Relaxed structures from a DFT study of As on Ga's site near the interface of HfO2 on GaAs(110)

They can include metastable forms and reference structures, such as a clean host or a free molecule. Learned potentials proposed many of the starting structures, and made any amorphous part.

A periodic cell (As49Ga47H4Hf39O78), relaxed in r2SCAN:
217
Lattice="11.3358 0 0 0 12.0234 0 -0.0142 0.5917 27.5038" pbc="T T T"
Ga 8.217 2.274 0.11
As 1.244 0.104 0.301
As 6.887 4.369 0.283
Ga 2.831 2.042 0.435
As 1.314 4.03 0.426
Ga 8.682 10.374 0.472
Ga 8.494 6.155 0.633
As 7.336 8.313 0.647
Ga 2.653 10.153 0.574
As 1.282 8.078 0.738
Ga 2.61 6.019 0.801
Ga 5.864 0.204 2.188
As 9.814 2.183 2.199
As 4.348 10.255 2.327
Ga 0.021 0.244 2.404
As 4.29 2.118 2.42
Ga 5.65 4.173 2.413
Ga 11.312 4.094 2.461
As 4.304 6.206 2.502
Ga 5.7 8.23 2.501
As 9.954 10.263 2.543
As 9.911 6.112 2.583
Ga 11.177 8.18 2.684
Ga 8.507 2.16 4.306
Ga 2.919 10.259 4.343
As 1.426 0.211 4.428
As 7.086 0.161 4.353
Ga 2.905 2.162 4.448
As 1.432 4.141 4.438
As 7.064 4.137 4.413
Ga 2.869 6.122 4.511
As 7.102 8.143 4.488
As 1.509 8.198 4.461
Ga 8.46 10.174 4.455
Ga 8.511 6.101 4.611
As 9.91 2.254 6.337
Ga 5.693 0.171 6.373
Ga 5.689 4.146 6.446
Ga 11.26 4.303 6.397
As 10.046 6.404 6.446
As 4.26 10.209 6.426
Ga 11.325 0.281 6.458
As 4.266 2.158 6.477
As 4.304 6.18 6.486
Ga 5.69 8.22 6.477
As 0.811 9.316 6.524
As 9.885 10.273 6.484
Ga 8.566 6.151 8.346
Ga 8.51 2.189 8.354
As 1.425 4.181 8.355
As 7.134 12.173 8.358
As 1.408 0.191 8.5
Ga 2.835 2.178 8.474
As 7.088 4.18 8.451
Ga 2.88 6.13 8.475
As 7.101 8.156 8.476
Ga 8.521 10.142 8.545
Ga 2.906 10.255 8.506
As 1.521 8.185 8.584
As 9.975 2.215 10.335
Ga 0.07 4.212 10.366
Ga 5.631 4.186 10.437
As 9.904 6.159 10.424
Ga 5.709 12.215 10.352
As 4.243 2.163 10.479
As 4.252 6.216 10.523
Ga -0.002 8.13 10.543
Ga 5.66 8.23 10.457
As 4.255 10.242 10.518
As 9.997 10.175 10.523
Ga 0.028 12.229 10.55
As 7.291 12.201 12.227
Ga 8.505 2.293 12.258
As 1.523 4.17 12.334
As 7.027 4.201 12.44
Ga 8.391 6.214 12.353
As 7.029 8.227 12.464
Ga 8.565 10.127 12.508
Ga 2.741 10.215 12.506
Ga 2.916 2.134 12.583
As 1.454 8.119 12.555
As 1.369 12.236 12.646
Ga 2.966 6.144 12.654
Ga 5.67 12.11 13.939
As 10.021 2.341 14.212
Ga 11.327 4.497 14.154
As 9.672 6.24 14.408
Ga 11.176 8.197 14.414
As 4.157 10.231 14.423
Ga 5.692 4.168 14.526
Ga 5.651 8.249 14.516
As 4.339 2.071 14.574
Ga 11.126 12.229 14.63
As 9.794 10.194 14.684
As 4.295 6.19 14.756
H 8.965 2.396 15.297
O 1.167 5.058 15.428
O 6.488 11.689 15.598
H 6.6 8.478 15.734
O 7.023 4.137 15.954
O 0.405 8.024 16.313
O 0.082 0.726 16.517
Hf 4.37 11.94 16.623
Hf 8.329 5.626 16.734
Hf 1.564 6.262 16.826
O 8.663 7.903 17.214
O 9.066 3.832 17.309
Hf 10.242 9.074 17.33
O 6.529 6.311 17.432
Hf 7.237 11.626 17.385
O 3.083 1.201 17.476
O 5.856 1.208 17.47
O 2.732 10.762 17.483
Hf 10.391 2.343 17.643
Hf 6.925 2.88 17.619
O 3.236 7.501 17.632
O 8.532 1.323 17.688
O 2.887 4.93 17.716
O 5.376 10.524 17.781
O 8.981 10.667 17.815
O 5.093 3.795 17.851
O 0.229 5.54 18.044
Hf 4.637 5.955 18.012
Hf 1.296 12.201 18.062
O 1.082 2.478 18.205
Hf 3.21 3.033 18.385
Hf 3.706 9.307 18.478
O 8.716 5.963 18.745
O 0.067 10.431 18.679
Hf 7.422 7.582 18.93
O 10.811 0.948 19.134
O 10.633 7.947 19.054
O 5.279 7.773 19.234
O 7.253 11.805 19.492
Hf 10.547 5.939 19.642
Hf 9.328 11.704 19.604
O 7.158 3.233 19.658
O 10.42 3.475 19.677
O 2.153 9.077 19.864
O 7.698 9.288 19.886
O 1.93 0.681 19.99
O 4.344 2.149 20.043
O 4.917 5.239 19.982
O 2.255 3.756 20.056
O 4.202 10.377 20.221
Hf 0.72 2.418 20.439
Hf 0.163 9.162 20.375
Hf 6.279 10.489 20.646
O 7.251 6.83 20.828
Hf 8.778 3.4 20.932
O 8.932 1.259 20.975
Hf 5.53 3.459 20.969
O 0.67 6.393 21.043
O 10.132 10.61 21.091
Hf 3.491 0.594 21.244
O 9.408 5.292 21.231
Hf 5.26 6.804 21.264
O 3.287 7.072 21.451
Hf 2.265 5.171 21.561
O 5.425 12.11 21.618
O 10.044 8.043 21.686
Hf 3.123 9.169 21.743
O 5.29 8.833 21.88
O 0.162 1.285 22.088
O 0.887 3.703 22.116
O 7.219 4.341 22.12
O 4.107 4.284 22.247
O 1.139 8.924 22.237
O 7.534 10.857 22.342
O 2.891 1.872 22.586
Hf 8.179 6.265 22.581
O 3.056 11.063 22.574
O 5.931 2.318 22.71
Hf 9.194 9.578 22.743
Hf 9.665 0.895 22.866
O 9.323 2.993 22.857
Hf 0.2 7.251 23.068
O 5.87 6.506 23.183
O 7.741 8.269 23.343
O 1.779 5.895 23.385
Hf 6.258 12.273 23.41
O 9.993 6.054 23.619
Hf 0.939 2.423 23.75
O 10.031 11.143 23.803
Hf 5.801 8.65 23.917
O 3.53 8.815 23.941
Hf 4.222 3.044 23.963
Hf 7.598 3.185 24.011
O 7.911 1.139 24.051
O 10.252 8.6 24.188
O 5.536 10.603 24.308
O 4.588 0.959 24.493
O 7.811 5.328 24.485
O 10.709 1.45 24.618
Hf 3.411 11.388 24.563
O 1.716 12.444 24.671
O 2.423 3.216 24.839
O 4.005 5.045 24.792
O 0.181 4.223 24.892
O 5.919 3.532 25.017
Hf 5.818 5.683 25.203
O 0.88 7.276 25.174
Hf 2.031 5.253 25.293
O 0.957 9.873 25.338
Hf 9.816 5.09 25.381
Hf 11.3 11.672 25.402
O 5.678 7.622 25.567
Hf 2.551 8.537 25.666
O 8.816 3.375 25.786
Hf 10.728 8.575 26.093
O 3.413 10.311 26.314
O 3.108 6.772 26.43
O 9.738 6.783 26.572
O 10.003 10.431 26.601
H 3.877 2.612 26.789
H 6.417 8.88 26.958
As 7.039 0.715 27.487

A periodic cell (As49Ga47H4Hf39O78), relaxed in r2SCAN:
217
Lattice="11.3358 0 0 0 12.0234 0 -0.0142 0.5917 27.5038" pbc="T T T"
Ga 8.223 2.276 0.1
As 1.241 0.104 0.296
As 6.908 4.375 0.276
Ga 2.813 2.049 0.422
As 1.308 4.045 0.423
Ga 8.697 10.38 0.477
Ga 8.507 6.169 0.629
As 7.343 8.324 0.647
Ga 2.656 10.154 0.568
As 1.286 8.081 0.706
Ga 2.618 6.029 0.794
Ga 5.849 0.207 2.172
As 9.818 2.183 2.197
As 4.335 10.259 2.338
Ga 0.019 0.237 2.399
As 4.274 2.119 2.399
Ga 5.647 4.157 2.385
Ga 11.308 4.093 2.459
As 4.325 6.201 2.486
Ga 5.698 8.241 2.493
As 9.948 6.145 2.571
As 9.962 10.258 2.554
Ga 11.254 8.208 2.692
As 7.063 0.181 4.335
Ga 8.515 2.155 4.303
As 1.437 0.223 4.42
Ga 2.917 2.174 4.443
As 7.047 4.121 4.397
As 1.461 4.168 4.412
Ga 2.917 10.287 4.375
Ga 8.427 6.123 4.482
Ga 2.882 6.181 4.478
As 1.565 8.244 4.46
As 7.097 8.191 4.49
Ga 8.47 10.23 4.478
As 9.928 2.17 6.34
Ga 5.696 0.181 6.376
Ga 0.018 4.155 6.399
Ga 5.684 4.165 6.448
As 4.264 10.216 6.428
Ga 0.034 0.2 6.451
As 4.269 2.168 6.477
As 9.815 6.055 6.465
As 4.287 6.184 6.489
As 0.023 8.182 6.532
Ga 5.676 8.208 6.478
As 9.875 10.293 6.482
Ga 8.52 2.181 8.362
As 1.455 4.198 8.384
As 7.111 12.192 8.379
As 1.413 0.185 8.494
Ga 2.843 2.175 8.477
As 7.067 4.156 8.473
Ga 2.896 6.178 8.516
Ga 8.471 6.16 8.489
As 7.091 8.199 8.479
Ga 8.529 10.191 8.525
Ga 2.879 10.25 8.467
As 1.548 8.206 8.626
As 9.981 2.207 10.341
Ga 0.067 4.203 10.375
Ga 5.685 12.21 10.365
As 4.223 2.155 10.501
Ga 5.626 4.158 10.471
As 4.276 6.199 10.544
As 9.934 6.176 10.454
Ga 5.649 8.237 10.467
As 4.227 10.236 10.494
As 10.002 10.163 10.515
Ga 0.026 12.212 10.55
Ga 0.058 8.146 10.563
As 7.292 12.197 12.223
Ga 8.514 2.284 12.269
As 1.521 4.175 12.343
Ga 8.392 6.217 12.367
As 7.043 4.192 12.451
As 7.031 8.233 12.464
Ga 8.573 10.127 12.505
Ga 2.743 10.212 12.505
Ga 2.899 2.131 12.599
As 1.46 8.117 12.595
As 1.362 12.229 12.65
Ga 2.973 6.145 12.667
Ga 5.675 12.111 13.938
As 10.028 2.342 14.223
Ga 11.325 4.505 14.161
As 9.671 6.246 14.419
Ga 11.181 8.201 14.435
As 4.163 10.234 14.418
Ga 5.698 4.165 14.53
Ga 5.656 8.251 14.518
As 4.342 2.07 14.575
Ga 11.122 12.223 14.636
As 9.786 10.194 14.69
As 4.308 6.187 14.764
H 8.964 2.398 15.299
O 1.172 5.068 15.427
O 6.493 11.693 15.598
H 6.606 8.484 15.735
O 7.027 4.133 15.959
O 0.406 8.027 16.33
O 0.083 0.721 16.519
Hf 4.372 11.941 16.621
Hf 8.33 5.625 16.739
Hf 1.564 6.265 16.833
O 8.662 7.906 17.217
O 9.068 3.832 17.313
Hf 10.241 9.077 17.335
O 6.531 6.312 17.432
Hf 7.237 11.625 17.385
O 3.084 1.201 17.474
O 5.857 1.207 17.472
O 2.736 10.762 17.48
Hf 10.393 2.342 17.643
Hf 6.927 2.878 17.621
O 3.237 7.502 17.631
O 8.533 1.323 17.69
O 2.888 4.931 17.718
O 5.094 3.795 17.85
O 5.379 10.523 17.778
O 8.982 10.671 17.819
O 0.227 5.538 18.044
Hf 4.638 5.955 18.009
Hf 1.299 12.2 18.062
O 1.083 2.479 18.202
Hf 3.213 3.033 18.384
Hf 3.708 9.307 18.477
O 8.716 5.964 18.748
O 0.072 10.432 18.678
Hf 7.422 7.585 18.931
O 10.812 0.949 19.135
O 10.634 7.949 19.056
O 5.28 7.774 19.232
O 7.252 11.808 19.493
Hf 10.548 5.942 19.643
Hf 9.327 11.709 19.605
O 7.159 3.234 19.658
O 10.422 3.476 19.677
O 2.156 9.078 19.862
O 7.699 9.29 19.887
O 1.932 0.682 19.989
O 4.347 2.149 20.041
O 4.919 5.24 19.98
O 2.258 3.755 20.055
O 4.204 10.381 20.219
Hf 0.721 2.42 20.438
Hf 0.167 9.165 20.373
Hf 6.28 10.492 20.647
O 7.252 6.832 20.828
Hf 8.78 3.404 20.93
O 8.931 1.263 20.975
Hf 5.532 3.461 20.967
O 0.673 6.394 21.04
O 10.134 10.614 21.089
Hf 3.493 0.596 21.242
O 9.411 5.295 21.232
Hf 5.261 6.804 21.264
O 3.289 7.074 21.448
Hf 2.268 5.172 21.556
O 5.426 12.113 21.618
O 10.046 8.045 21.682
Hf 3.127 9.171 21.741
O 5.294 8.834 21.877
O 0.164 1.287 22.087
O 0.89 3.705 22.113
O 7.22 4.345 22.119
O 4.11 4.288 22.244
O 1.142 8.927 22.234
O 7.535 10.861 22.341
O 2.894 1.874 22.584
Hf 8.181 6.27 22.581
O 3.056 11.065 22.573
O 5.933 2.322 22.709
Hf 9.196 9.581 22.739
Hf 9.667 0.899 22.865
O 9.326 2.997 22.855
Hf 0.203 7.253 23.062
O 5.872 6.509 23.183
O 7.743 8.272 23.34
O 1.783 5.896 23.38
Hf 6.26 12.277 23.41
O 9.995 6.058 23.618
Hf 0.941 2.426 23.747
O 10.03 11.146 23.801
Hf 5.803 8.654 23.915
O 3.537 8.815 23.935
O 7.913 1.143 24.05
Hf 4.226 3.048 23.962
Hf 7.6 3.189 24.007
O 10.257 8.605 24.18
O 5.537 10.607 24.306
O 4.591 0.964 24.494
O 7.815 5.331 24.483
O 10.71 1.454 24.615
Hf 3.41 11.395 24.56
O 1.719 12.455 24.669
O 2.425 3.222 24.834
O 4.009 5.048 24.789
O 0.183 4.226 24.889
O 5.923 3.536 25.018
Hf 5.822 5.688 25.199
O 0.884 7.28 25.163
Hf 2.034 5.258 25.286
O 0.963 9.883 25.32
Hf 9.82 5.094 25.379
Hf 11.303 11.676 25.397
O 5.686 7.626 25.567
Hf 2.553 8.542 25.66
O 8.823 3.376 25.779
Hf 10.733 8.58 26.084
O 3.418 10.317 26.308
O 3.112 6.774 26.421
O 9.742 6.792 26.568
O 10.011 10.435 26.6
H 3.868 2.624 26.784
H 6.426 8.886 26.957
As 7.047 0.716 27.485

A periodic cell (As49Ga47H4Hf39O78), relaxed in r2SCAN:
217
Lattice="11.3358 0 0 0 12.0234 0 -0.0142 0.5917 27.5038" pbc="T T T"
Ga 8.222 2.274 0.105
As 1.26 0.11 0.3
As 6.918 4.381 0.285
Ga 2.84 2.054 0.427
As 1.333 4.048 0.43
Ga 8.718 10.378 0.487
Ga 8.526 6.172 0.629
As 7.361 8.326 0.639
Ga 2.673 10.154 0.567
As 1.302 8.086 0.714
Ga 2.64 6.038 0.79
Ga 5.86 0.187 2.183
As 9.83 2.185 2.186
Ga 0.025 0.234 2.402
As 4.319 2.126 2.404
Ga 5.668 4.186 2.404
As 4.328 10.25 2.352
Ga 11.313 4.099 2.459
As 4.329 6.214 2.492
As 9.994 6.176 2.548
Ga 5.701 8.244 2.469
As 10.008 10.229 2.54
Ga 0.037 8.209 2.785
As 7.098 0.174 4.344
Ga 8.528 2.164 4.284
Ga 2.836 10.14 4.35
As 1.476 0.199 4.395
Ga 2.925 2.171 4.419
As 1.507 4.188 4.376
As 7.093 4.156 4.418
Ga 8.469 6.183 4.439
Ga 2.814 6.313 4.444
Ga 8.497 10.203 4.435
As 7.087 8.203 4.486
As 1.381 8.238 4.768
As 9.931 2.18 6.33
Ga 0.088 0.215 6.417
Ga 5.684 0.176 6.352
Ga 0.097 4.142 6.364
Ga 5.675 4.175 6.428
As 4.277 6.185 6.436
As 4.255 10.215 6.38
As 4.272 2.171 6.454
As 9.886 6.085 6.459
Ga 5.661 8.209 6.482
As 9.899 10.281 6.477
As 10.569 8.178 7.574
As 7.067 0.201 8.375
Ga 8.512 2.187 8.353
As 1.455 4.175 8.39
Ga 2.889 6.149 8.447
Ga 2.853 10.256 8.39
As 1.404 0.193 8.492
Ga 2.856 2.164 8.463
As 7.041 4.146 8.462
Ga 8.452 6.137 8.489
As 7.086 8.206 8.472
Ga 8.487 10.242 8.523
As 1.491 8.184 8.556
As 9.969 2.203 10.331
Ga 0.054 4.197 10.378
Ga 5.635 8.234 10.449
Ga 5.642 12.198 10.355
As 4.207 2.152 10.502
Ga 5.597 4.168 10.457
As 4.236 6.214 10.516
As 9.929 6.171 10.463
As 4.173 10.209 10.455
As 9.991 10.159 10.515
Ga 0.08 8.14 10.606
Ga 0.01 12.207 10.553
Ga 8.485 2.279 12.246
As 7.265 12.186 12.204
As 1.509 4.173 12.344
As 7.017 4.195 12.438
Ga 8.375 6.213 12.365
As 7.016 8.232 12.451
Ga 8.562 10.126 12.502
Ga 2.735 10.219 12.504
Ga 2.887 2.133 12.604
As 1.467 8.118 12.633
Ga 2.967 6.138 12.664
As 1.35 12.232 12.651
Ga 5.671 12.113 13.939
As 9.998 2.337 14.204
Ga 11.307 4.5 14.159
As 9.656 6.245 14.416
Ga 11.163 8.199 14.443
As 4.162 10.236 14.411
Ga 5.691 4.163 14.531
Ga 5.648 8.249 14.51
As 4.336 2.07 14.574
Ga 11.104 12.227 14.638
As 9.771 10.194 14.69
As 4.3 6.185 14.756
H 8.939 2.396 15.283
O 1.152 5.062 15.428
O 6.494 11.697 15.595
H 6.602 8.476 15.724
O 7.021 4.131 15.956
O 0.396 8.024 16.33
O 0.075 0.727 16.516
Hf 4.368 11.939 16.622
Hf 8.324 5.626 16.741
Hf 1.56 6.259 16.831
O 8.656 7.905 17.219
O 9.066 3.832 17.307
Hf 10.236 9.076 17.342
O 6.525 6.31 17.43
Hf 7.235 11.625 17.385
O 3.079 1.2 17.472
O 5.851 1.206 17.472
O 2.733 10.761 17.48
Hf 6.923 2.877 17.621
O 3.233 7.499 17.63
O 8.527 1.325 17.689
Hf 10.388 2.343 17.651
O 2.885 4.927 17.712
O 5.09 3.793 17.85
O 5.375 10.52 17.771
O 8.982 10.674 17.819
O 0.228 5.54 18.049
Hf 4.635 5.953 18.015
Hf 1.293 12.199 18.062
O 1.079 2.476 18.204
Hf 3.21 3.03 18.385
Hf 3.706 9.305 18.479
O 8.712 5.962 18.748
O 0.073 10.428 18.678
Hf 7.417 7.583 18.933
O 10.808 0.944 19.136
O 10.626 7.95 19.06
O 5.276 7.771 19.232
O 7.247 11.807 19.492
Hf 10.545 5.944 19.647
Hf 9.321 11.707 19.613
O 7.159 3.233 19.657
O 10.418 3.472 19.677
O 2.156 9.077 19.863
O 7.698 9.291 19.881
O 1.931 0.682 19.987
O 4.346 2.149 20.038
O 4.922 5.239 19.979
O 2.256 3.755 20.054
O 4.207 10.377 20.218
Hf 0.721 2.418 20.44
Hf 0.167 9.163 20.378
Hf 6.28 10.488 20.652
O 7.251 6.834 20.831
Hf 8.778 3.404 20.934
O 8.929 1.261 20.979
Hf 5.531 3.459 20.968
O 0.673 6.397 21.04
O 10.135 10.611 21.091
Hf 3.493 0.595 21.241
O 9.411 5.294 21.233
Hf 5.26 6.798 21.271
O 3.289 7.072 21.448
Hf 2.265 5.172 21.558
O 5.426 12.113 21.618
O 10.048 8.046 21.689
Hf 3.129 9.169 21.744
O 5.296 8.831 21.878
O 0.165 1.287 22.088
O 0.888 3.704 22.113
O 7.22 4.346 22.12
O 4.112 4.29 22.242
O 1.144 8.926 22.236
O 7.54 10.861 22.341
O 2.897 1.876 22.581
Hf 8.182 6.271 22.585
O 3.057 11.065 22.569
O 5.935 2.323 22.709
Hf 9.201 9.581 22.749
Hf 9.668 0.899 22.871
O 9.326 2.998 22.857
Hf 0.206 7.255 23.071
O 5.875 6.509 23.188
O 7.746 8.273 23.344
O 1.782 5.894 23.381
Hf 6.262 12.278 23.41
O 9.997 6.058 23.619
Hf 0.944 2.426 23.75
O 10.035 11.148 23.804
Hf 5.803 8.654 23.918
O 3.541 8.816 23.936
Hf 4.229 3.049 23.963
Hf 7.602 3.19 24.012
O 7.914 1.144 24.053
O 10.263 8.605 24.189
O 5.54 10.608 24.302
O 4.594 0.964 24.492
O 7.815 5.332 24.486
O 10.713 1.455 24.618
Hf 3.413 11.395 24.558
O 1.724 12.459 24.664
O 2.429 3.221 24.835
O 4.014 5.046 24.784
O 0.186 4.226 24.893
O 5.925 3.535 25.021
Hf 5.823 5.688 25.207
O 0.894 7.283 25.168
Hf 2.04 5.258 25.29
O 0.974 9.885 25.323
Hf 9.822 5.093 25.38
Hf 11.312 11.678 25.402
O 5.69 7.628 25.57
Hf 2.564 8.543 25.671
O 8.822 3.375 25.782
Hf 10.747 8.582 26.096
O 3.434 10.322 26.303
O 3.127 6.769 26.413
O 9.755 6.789 26.566
O 10.026 10.439 26.601
H 3.888 2.625 26.782
H 6.447 8.897 26.947
As 7.06 0.705 27.494

A periodic cell (As49Ga47H4Hf39O78, charge -1, net moment 1 μB), relaxed in r2SCAN:
217
Lattice="11.3358 0 0 0 12.0234 0 -0.0142 0.5917 27.5038" pbc="T T T"
Ga 8.237 2.278 0.113
As 1.231 0.105 0.3
As 6.914 4.372 0.275
Ga 2.792 2.059 0.419
As 1.286 4.059 0.419
Ga 8.703 10.392 0.49
Ga 8.51 6.17 0.638
Ga 2.642 10.147 0.578
As 1.255 8.09 0.708
As 7.35 8.33 0.655
Ga 2.596 6.048 0.8
Ga 5.83 0.228 2.152
As 9.818 2.185 2.213
As 4.343 10.27 2.327
Ga 0.011 0.232 2.409
As 4.247 2.126 2.393
Ga 5.636 4.151 2.376
Ga 11.301 4.1 2.472
As 4.329 6.197 2.471
Ga 5.698 8.243 2.504
As 9.94 6.139 2.582
As 9.949 10.268 2.569
Ga 11.23 8.21 2.813
As 7.016 0.214 4.322
Ga 8.496 2.163 4.312
As 1.441 0.215 4.426
As 7.014 4.116 4.399
As 1.466 4.182 4.421
As 1.696 8.249 4.441
Ga 2.975 10.308 4.393
Ga 2.905 2.177 4.457
Ga 8.409 6.102 4.5
Ga 2.936 6.17 4.499
As 7.101 8.198 4.497
Ga 8.429 10.28 4.488
As 10.783 8.193 5.651
As 9.929 2.175 6.342
Ga 5.683 0.183 6.393
Ga 0.037 4.163 6.424
Ga 0.041 0.193 6.467
As 4.258 2.171 6.493
Ga 5.669 4.169 6.466
As 9.79 6.041 6.503
As 4.282 6.181 6.535
Ga 5.664 8.21 6.474
As 4.261 10.224 6.473
As 9.815 10.327 6.5
As 1.295 8.179 8.325
Ga 8.521 2.183 8.371
As 1.47 4.213 8.404
As 7.113 12.193 8.387
Ga 2.82 2.166 8.488
As 7.067 4.159 8.48
Ga 8.466 6.174 8.542
Ga 2.802 6.299 8.53
As 7.073 8.201 8.493
Ga 2.771 10.105 8.47
As 1.422 12.179 8.502
Ga 8.522 10.181 8.572
As 9.977 2.205 10.351
Ga 0.054 4.208 10.372
Ga 5.656 12.187 10.353
As 4.217 2.148 10.505
Ga 5.603 4.166 10.463
As 4.25 6.203 10.535
As 9.948 6.197 10.482
Ga 0.149 8.142 10.458
Ga 5.63 8.232 10.48
As 10.018 10.135 10.536
As 4.188 10.214 10.47
Ga 0.012 12.202 10.538
As 7.277 12.178 12.213
Ga 8.491 2.273 12.262
As 1.516 4.175 12.346
As 7.028 4.192 12.448
Ga 8.391 6.214 12.371
As 7.023 8.227 12.476
Ga 8.575 10.115 12.504
Ga 2.742 10.201 12.498
Ga 2.891 2.129 12.599
As 1.455 8.111 12.577
As 1.36 12.223 12.644
Ga 2.972 6.149 12.665
Ga 5.673 12.101 13.936
As 10.012 2.329 14.219
Ga 11.318 4.491 14.162
As 9.671 6.24 14.427
Ga 11.187 8.194 14.421
As 4.152 10.232 14.425
Ga 5.695 4.161 14.531
Ga 5.648 8.25 14.528
As 4.341 2.062 14.577
Ga 11.128 12.218 14.627
As 9.793 10.187 14.696
As 4.3 6.181 14.777
H 8.956 2.376 15.304
O 1.153 5.035 15.45
O 6.498 11.691 15.598
H 6.589 8.485 15.753
O 7.029 4.129 15.963
O 0.41 8.016 16.33
O 0.087 0.723 16.52
Hf 4.373 11.94 16.616
Hf 8.333 5.619 16.739
Hf 1.567 6.257 16.828
O 8.665 7.907 17.221
O 9.075 3.827 17.313
Hf 10.246 9.076 17.328
O 6.536 6.309 17.436
Hf 7.236 11.618 17.386
O 3.088 1.199 17.478
O 5.862 1.204 17.473
O 2.738 10.761 17.484
Hf 10.398 2.337 17.639
Hf 6.931 2.875 17.623
O 3.239 7.501 17.637
O 8.537 1.319 17.699
O 2.893 4.928 17.722
O 5.381 10.521 17.777
O 8.983 10.668 17.823
O 5.098 3.791 17.853
Hf 4.641 5.956 18.007
O 0.243 5.543 18.061
Hf 1.302 12.198 18.063
O 1.087 2.479 18.205
Hf 3.218 3.031 18.386
Hf 3.712 9.307 18.48
O 8.721 5.962 18.749
O 0.078 10.431 18.674
Hf 7.427 7.582 18.931
O 10.817 0.948 19.136
O 10.634 7.952 19.058
O 5.284 7.773 19.233
O 7.25 11.806 19.495
Hf 10.552 5.948 19.649
Hf 9.326 11.712 19.604
O 7.162 3.235 19.66
O 10.425 3.476 19.68
O 2.159 9.08 19.865
O 7.699 9.287 19.89
O 1.936 0.682 19.989
O 4.354 2.149 20.043
O 4.923 5.241 19.982
O 2.264 3.754 20.058
O 4.21 10.377 20.221
Hf 0.725 2.421 20.437
Hf 0.169 9.168 20.373
Hf 6.284 10.49 20.654
O 7.255 6.831 20.83
Hf 8.784 3.406 20.931
O 8.932 1.264 20.973
Hf 5.535 3.462 20.971
O 0.678 6.396 21.044
O 10.136 10.615 21.087
Hf 3.495 0.597 21.245
O 9.414 5.297 21.236
Hf 5.265 6.804 21.266
O 3.293 7.074 21.45
Hf 2.27 5.173 21.56
O 5.426 12.109 21.624
O 10.048 8.046 21.684
Hf 3.129 9.172 21.747
O 5.296 8.833 21.882
O 0.166 1.288 22.084
O 0.89 3.707 22.111
O 7.224 4.345 22.122
O 4.113 4.289 22.247
O 1.143 8.927 22.234
O 7.54 10.865 22.343
O 2.895 1.879 22.581
Hf 8.183 6.272 22.586
O 3.052 11.068 22.569
O 5.934 2.321 22.708
Hf 9.199 9.58 22.743
Hf 9.669 0.897 22.864
O 9.33 2.996 22.852
Hf 0.206 7.256 23.069
O 5.875 6.508 23.185
O 7.742 8.275 23.342
O 1.788 5.896 23.382
Hf 6.261 12.278 23.416
O 9.998 6.059 23.621
Hf 0.943 2.428 23.747
O 10.03 11.148 23.799
Hf 5.796 8.652 23.924
O 3.536 8.829 23.945
O 7.917 1.144 24.049
Hf 4.229 3.047 23.965
Hf 7.61 3.191 24.014
O 10.261 8.607 24.18
O 5.543 10.607 24.31
O 4.588 0.96 24.491
O 7.818 5.334 24.487
O 10.712 1.455 24.611
Hf 3.407 11.386 24.563
O 1.723 12.46 24.667
O 2.428 3.224 24.83
O 4.016 5.044 24.795
O 0.187 4.226 24.884
O 5.929 3.531 25.017
Hf 5.828 5.683 25.21
O 0.883 7.28 25.161
Hf 2.039 5.26 25.292
O 0.963 9.891 25.307
Hf 9.828 5.098 25.387
Hf 11.306 11.678 25.401
O 5.69 7.622 25.573
Hf 2.542 8.545 25.686
O 8.833 3.378 25.775
Hf 10.732 8.586 26.095
O 3.419 10.324 26.313
O 3.112 6.771 26.421
O 9.741 6.799 26.568
O 10.012 10.443 26.596
H 3.852 2.634 26.784
H 6.438 8.9 26.961
As 7.053 0.728 27.477
